Co2CuAl4 (I4/mmm), (101) surface, 11.0 Å film; PBEsol; surface formation energy 1.89 J/m²